DFT results

According to DFT-r2SCAN, M-NbDyO₄ has a hole mass (at 22° from the normal to the ab plane) of 1.3 m_e, a hole mass (at 2° from [10−1]) of 2.2 m_e and a hole mass (along b) of 7.3 m_e.
According to DFT-r2SCAN, BaRhPuO6 (P-31c) has a hole mass (in the ab plane) of 3.5 m_e and a hole mass (along c) of 3.3 m_e.
At the DFT-r2SCAN level, orthorhombic Na₃POSe₃ (Cmc2₁) shows a hole mass (along b) of 1.7 m_e, a hole mass (along a) of 3.0 m_e and a hole mass (along c) of 11 m_e.
At the DFT-r2SCAN level, rhombohedral ordered LiCd₀.₅Zn₀.₅F₃ (R3) shows a hole mass (in the ab plane) of 5.7 m_e and a hole mass (along c) of 4.1 m_e.
At the r²SCAN+rVV10 level, monoclinic C₆H₁₈N₂O₆P₂ (P2₁/c) shows a hole mass (at 2° from [101]) of 6.9 m_e, a hole mass (at 15° from [10−1]) of 12 m_e and a hole mass (along b) of 15 m_e.
At the DFT-r2SCAN level, monoclinic Li₂HgHF₆ (C2/m) shows a hole mass (at 21° from [101]) of 2.9 m_e and a hole mass (along b) of 4.6 m_e.
At the DFT-r2SCAN level, monoclinic UAg₃Sr₂S₆ (C2/m) shows a hole mass (at 15° from c) of 0.61 m_e, a hole mass (at 15° from the normal to the bc plane) of 3.6 m_e and a hole mass (along b) of 3.6 m_e.
At the r²SCAN+rVV10 level, orthorhombic NpZnBa₂S₅ (Cmc2₁) shows a hole mass (along a) of 1.7 m_e, a hole mass (along c) of 4.8 m_e and a hole mass (along b) of 14 m_e.
According to DFT-r2SCAN, wurtzite-derived ZnSiN₂ has a hole mass (along c) of 0.60 m_e, a hole mass (along a) of 3.1 m_e and a hole mass (along b) of 4.4 m_e.
At the DFT-r2SCAN level, Na3NiH5 (Cmcm) shows a hole mass (along b) of 1.8 m_e, a hole mass (along c) of 2.6 m_e and a hole mass (along a) of 2.9 m_e.
According to r²SCAN+rVV10, orthorhombic SrH₄S₃ (Pmc2₁) has a hole mass (along a) of 2.6 m_e, a hole mass (along c) of 11 m_e and a hole mass (along b) of 12 m_e.
According to DFT-r2SCAN, monoclinic TcO₅S (C2/c) has a hole mass (along [101]) of 0.59 m_e, a hole mass (along b) of 13 m_e and a hole mass (at 28° from the normal to the bc plane) of 49 m_e.
At the r²SCAN+rVV10 level, monoclinic C₁₄H₁₂Br₂O₆Zn (C2/c) shows a hole mass (along b) of 2.1 m_e.
According to DFT-r2SCAN, monoclinic Al₂SrSiO₆ (C2/c) has a hole mass (at 11° from the normal to the bc plane) of 1.6 m_e, a hole mass (at 11° from c) of 3.5 m_e and a hole mass (along b) of 6.7 m_e.
According to r²SCAN+rVV10, C10H4O2S4 (P-1) has a hole mass (at 20° from [110]) of 2.7 m_e, a hole mass (at 13° from [1−10]) of 3.2 m_e and a hole mass (at 9° from c) of 12 m_e.
According to DFT-r2SCAN, monoclinic CaGe₂F₆ (C2/c) has a hole mass (at 9° from [101]) of 1.2 m_e, a hole mass (at 8° from [10−1]) of 3.7 m_e and a hole mass (along b) of 15 m_e.
At the DFT-r2SCAN level, triclinic Cu₃As₂O₈ (P-1) shows a hole mass (at 8° from a) of 2.1 m_e, a hole mass (at 14° from b) of 9.5 m_e and a hole mass (at 4° from the normal to the ab plane) of 46 m_e.
At the r²SCAN+rVV10 level, SrSn3Te4 (P4/mmm) shows a hole mass (in the ab plane) of 0.057 m_e and a hole mass (along c) of 0.072 m_e.
According to DFT-r2SCAN, MgSnP2O7 (P21/c) has a hole mass (along [101]) of 2.6 m_e, a hole mass (along b) of 9.3 m_e and a hole mass (at 16° from [10−1]) of 14 m_e.
At the r²SCAN+U level, orthorhombic Mn₂CaO₄ (Cmcm) shows a hole mass (along a) of 0.36 m_e and a hole mass (along b) of 16 m_e.
At the r²SCAN+rVV10 level, tetragonal SnCs₂I₅Br (I4mm) shows a hole mass (in the ab plane) of 0.70 m_e and a hole mass (along c) of 17 m_e.
According to DFT-r2SCAN, beta-CuAgPO₄ has a hole mass (along b) of 3.0 m_e and a hole mass (along a) of 8.1 m_e.
At the r²SCAN+rVV10 level, CsYGeCl6 (P312) shows a hole mass (in the ab plane) of 13 m_e.
According to r²SCAN+rVV10, tetragonal TiRb₂IBr₅ (I4mm) has a hole mass (in the ab plane) of 1.7 m_e and a hole mass (along c) of 0.64 m_e.
At the r²SCAN+U+rVV10 level, trigonal TlGeVCl₆ (P312) shows a hole mass (in the ab plane) of 2.5 m_e and a hole mass (along c) of 2.8 m_e.
According to r²SCAN+rVV10, C11H13NO3S (P-1) has a hole mass (at 13° from [1−10]) of 5.5 m_e, a hole mass (at 24° from [111]) of 14 m_e and a hole mass (at 9° from [10−1]) of 46 m_e.
At the DFT-r2SCAN level, anatase TiO2 (I41/amd) shows a hole mass (in the ab plane) of 2.2 m_e and a hole mass (along c) of 1.2 m_e. Experiment gives it a hole mass of 0.8 m_e (anatase, 298 K) and a hole mass of 0.8 m_e (anatase).
According to r²SCAN+rVV10, triclinic C₁₀H₈ClN₃O₂ (P-1) has a hole mass (at 8° from c) of 3.0 m_e and a hole mass (at 9° from [110]) of 5.6 m_e.
At the r²SCAN+U level, Co3(PO4)4 (P21/c) shows a hole mass (along b) of 7.3 m_e, a hole mass (at 22° from [101]) of 8.7 m_e and a hole mass (at 15° from [10−1]) of 45 m_e.
According to DFT-r2SCAN, CsCaScF6 (Imma) has a hole mass (along b) of 5.8 m_e.
At the DFT-r2SCAN level, KLiSeF6 (P312) shows a hole mass (in the ab plane) of 16 m_e.
According to r²SCAN+rVV10, monoclinic C₁₂H₁₂O₆P₂Pb (C2/c) has a hole mass (at 2° from c) of 5.1 m_e, a hole mass (along b) of 6.6 m_e and a hole mass (at 2° from the normal to the bc plane) of 20 m_e.